{"compound": "hexagonal ThSi2", "space_group": "P6/mmm", "method": "PBEsol with the coupling to phonons", "γ [mJ/(mol K²)]": 4.57}
{"compound": "rhombohedral BaSnB2O6", "space_group": "R-3", "method": "r²SCAN, quasi-harmonic to first order", "r²SCAN orientation-averaged coefficient of linear thermal expansion at 300 K [10⁻⁶/K]": 3.2, "average linear thermal expansion coefficient from 300 to 1000 K calculated with r2SCAN [10⁻⁶/K]": 4.3, "average Grüneisen parameter at 300 K (r2SCAN)": 0.45, "expt.": "linear thermal expansion coefficient = 5.4 10⁻⁶/K (commercial low-temperature co-fired ceramic)"}
{"compound": "BaLa2MgO5", "space_group": "I4/mcm", "method": "DFT (r2SCAN)", "electronic contribution to the dielectric constant": 4.23, "frequency of the softest optical mode at the Brillouin-zone center [cm-1]": 70, "ω_max(Γ) with LO–TO splitting [cm-1]": 683, "mean polar phonon frequency [cm-1]": 142}
{"compound": "TcBe3", "space_group": "Pm-3m", "method": "DFT-PBE", "largest atomic magnetic moment [μ_B]": 0.19, "saturation magnetization [T]": 0.07, "magnitude of the spin polarisation of the Fermi-level density of states [%]": 52, "magnetic energy difference ΔE = E_other − E_FM (lowest-energy other order) [meV per magnetic atom]": 3}